{"formula": "MnAu4", "sg": "I4/m", "xc": "PET-OMat-S (machine-learned potential)", "formation energy [eV/atom]": -0.11}
{"formula": "Ag5InSb", "sg": "P4/mmm", "xc": "PBEsol", "formation energy [eV/atom]": 0.04}
{"formula": "Mg3Cu3S4Te2", "sg": "P3m1", "xc": "MACE-MPA-0 (machine-learned potential)", "formation energy [eV/atom]": -0.51}
{"formula": "BaSr3Mg2P4", "sg": "Cm", "xc": "PBEsol", "formation energy [eV/atom]": -1.04}
{"formula": "TiRuAl2", "sg": "F-43m", "xc": "vdW-DF-cx", "formation energy [eV/atom]": -0.56}
{"formula": "Ba3LaN4", "sg": "I4/mmm", "xc": "r2SCAN", "remark": "doubtful", "formation energy [eV/atom]": -0.48}
{"formula": "Zn2SnSiP4", "sg": "I-4", "xc": "HSE06", "formation energy [eV/atom]": -0.32}
{"formula": "LiCdSb", "sg": "F-43m", "xc": "PBEsol", "formation energy [eV/atom]": -0.38}
{"formula": "AgCaAlTe3", "sg": "P1", "xc": "r2SCAN", "formation energy [eV/atom]": -0.84}
{"formula": "SrK2S2", "sg": "P-3m1", "xc": "LDA", "formation energy [eV/atom]": -1.55}
{"formula": "In4HfO8", "sg": "C2/m", "xc": "MACE-MPA-0 (machine-learned potential)", "formation energy [eV/atom]": -2.12}
{"formula": "Ta4GeC2P", "sg": "P-6m2", "xc": "r²SCAN-L", "formation energy [eV/atom]": -0.65}
{"formula": "MgCa2Pt2", "sg": "Immm", "xc": "HSE06", "remark": "doubtful: it includes the strain energy of another functional's geometry", "formation energy [eV/atom]": -0.94}
{"formula": "MgRhGa", "sg": "P-62m", "xc": "PBEsol", "formation energy [eV/atom]": -0.49}
{"formula": "CaYAgS3", "sg": "C2/m", "xc": "SevenNet-l3i5 (machine-learned potential)", "formation energy [eV/atom]": -1.57}
{"formula": "ZnCuSi", "sg": "F-43m", "xc": "r2SCAN", "formation energy [eV/atom]": 0.09}
{"formula": "W3MoS5Se3", "sg": "P3m1", "xc": "MS-PBEl", "remark": "doubtful: it includes the strain energy of another functional's geometry", "formation energy [eV/atom]": -0.63}
{"formula": "Al3BP4", "sg": "P-4m2", "xc": "r2SCAN", "formation energy [eV/atom]": -0.49}
{"formula": "NbWRuCu", "sg": "Pmm2", "xc": "PET-OMat-S (machine-learned potential)", "formation energy [eV/atom]": 0.10}
{"formula": "Cu2ZnSiS3Se", "sg": "Cm", "xc": "WC", "remark": "doubtful: it includes the strain energy of another functional's geometry", "formation energy [eV/atom]": -0.53}
{"formula": "CuSiNS", "sg": "P63mc", "xc": "HSE06", "remark": "doubtful: it includes the strain energy of another functional's geometry", "formation energy [eV/atom]": 0.56}
{"formula": "Mg2Ag2Ga2Se3S3", "sg": "P1", "xc": "optPBE-vdW", "formation energy [eV/atom]": -0.82}
{"formula": "Be4Te3O", "sg": "P-43m", "xc": "LDA", "formation energy [eV/atom]": -0.66}
{"formula": "BeCd2STe2", "sg": "P63mc", "xc": "WC", "remark": "doubtful: it includes the strain energy of another functional's geometry", "formation energy [eV/atom]": -0.43}